Calculated properties

formula, space group, system, functional, remark, defect formation enthalpy ΔH_f [eV]
CuGaO2, Pna21, "neutral O vacancy (site 2 of 2), 32-atom cell, from the pure elements", PBEsol, -, 2.7
InAlSb2, P3m1, "neutral Al vacancy, pure-element reservoirs, 36-atom supercell", PBEsol, doubtful, 2.1
orthorhombic perovskite barium titanate, -, "neutral Ti vacancy, pure-element reservoirs, 30-atom supercell", AM05, doubtful: it includes the strain energy of another functional's geometry, 14.4
ZrCr2N3, Fmmm, "neutral interstitial C atom, pure-element reservoirs, 24-atom supercell", WC, doubtful: it includes the strain energy of another functional's geometry, 3.6
Li2ZnOSe, P4/mmm, "neutral O vacancy, pure-element reservoirs, 40-atom supercell", SevenNet-0 (machine-learned potential), -, 4.3
GaAlAs2, P1, "neutral Ga on the Al site (site 2 of 2), pure-element reservoirs, 36-atom supercell", PET-OMat-S+D3(BJ) (machine-learned potential), -, 0.2
Nb6BiSb, Pm-3, "neutral Nb-on-Sb antisite, 32-atom cell, from the pure elements", PBE, -, 1.2
rock-salt zirconium nitride, -, "neutral Zr vacancy, 32-atom supercell, Zr-rich conditions", PET-OMat-S (machine-learned potential), -, 3.0
CaF2-type nickel disilicide, -, "neutral Si self-interstitial, 24-atom supercell, Ni-rich conditions", PBEsol, -, 4.7
Nb2Mo2Ge3Si5, Amm2, "neutral Si vacancy (next to 1 Ge, 3 Mo, 2 Nb and 4 Si), 36-atom cell, from the pure elements", LAK, doubtful: it includes the strain energy of another functional's geometry, 2.8
LaB4C2, P4/mmm, "neutral La vacancy, pure-element reservoirs, 28-atom supercell", LDA, -, 1.8
Al2AsSb, R3m, "neutral Sb vacancy, pure-element reservoirs, 28-atom supercell", LDA, doubtful: it includes the strain energy of another functional's geometry, 3.4
ScInAlGaO6, R3, "neutral Al on the Ga site, pure-element reservoirs, 40-atom supercell", MACE-MPA-0+D3(BJ) (machine-learned potential), -, -2.8
Nb3CN2, R32, "neutral Nb vacancy, pure-element reservoirs, 24-atom supercell", PBE, doubtful: it includes the strain energy of another functional's geometry, 3.8
SbAs (antimony arsenide), R3m, "neutral Sb vacancy, 32-atom supercell, As-rich conditions", LAK, doubtful: it includes the strain energy of another functional's geometry, 1.1
laffittite (AgHgAsS3), -, "neutral Ag vacancy, pure-element reservoirs, 36-atom supercell", PBEsol, -, 1.0
HfZrN2, P4/mmm, "neutral Zr vacancy, pure-element reservoirs, 32-atom supercell", PBE, -, 2.5
W3MoS4Se4, Pm, "neutral Se vacancy (site 1 of 4), pure-element reservoirs, 24-atom supercell", LDA, doubtful: it includes the strain energy of another functional's geometry, 3.1
Sn5SiGe6, P31m, "neutral interstitial Li atom, pure-element reservoirs, 36-atom supercell", r2SCAN, doubtful: it includes the strain energy of another functional's geometry, -0.3
Hf3P2, Pnma, "neutral Hf vacancy (site 1 of 3), 40-atom supercell, Hf-rich conditions", MACE-MPA-0 (machine-learned potential), -, 2.6
In2Ga3AlN6, P3m1, "neutral N vacancy (site 3 of 6), pure-element reservoirs, 48-atom supercell", RPBE, doubtful: it includes the strain energy of another functional's geometry, 2.0
MnSiO4, Cmmm, "neutral Mn vacancy, 36-atom cell, from the pure elements", PBE, -, 8.7
ScInAlN3, P3m1, "neutral Al on the In site, pure-element reservoirs, 24-atom supercell", revPBE, doubtful: it includes the strain energy of another functional's geometry, -2.5
NbWMo2S8, P3m1, "neutral Mo vacancy (site 2 of 2), pure-element reservoirs, 36-atom supercell", PET-OMat-S (machine-learned potential), doubtful: it includes the strain energy of another functional's geometry, 6.1